Computed values

Crystal	System	Theory	Remark	Result
amorphous InGaZnO4	O atom (neighbours Ga at 2.05 Å (which has 6 O), In at 2.11 Å (6 O), In at 2.15 Å (3 O), In at 2.25 Å (5 O); 2.14 Å from the defect) at an O vacancy (charge 0; the missing O was bonded to 3 In and 1 Ga; nearest metals In at 1.7 Å, In at 2.2 Å, Ga at 2.2 Å, In at 2.3 Å and Ga at 3.5 Å), smeared by 1 eV, energy axis anchored to the peak position measured for ZnO	r2SCAN with a full core hole	such values missed their lab check; a learned potential made the glass; it may ionize in a larger cell	oxygen K-edge XAS onset (0.25 Mb cross-section threshold) 531.46 eV; E_centroid (O K-edge XAS, 528–548 eV) 538.51 eV; E_peak (O K-edge XAS, peak 1 of 4) 534.9 eV; hν at the 2nd of 4 O K-edge absorption maxima 537.7 eV; energy position of peak 3 of 4 in the O K-edge absorption spectrum 539.6 eV; energy of the 4th of 4 peaks in the oxygen K-edge X-ray absorption spectrum 541.4 eV
Σ9 (111)/(-1-15) [1-10] asymmetric tilt boundary in an fcc gold bicrystal	-	r²SCAN	this method missed its lab check	grain boundary energy 0.31 J/m²; area-normalised excess volume 0.31 angstrom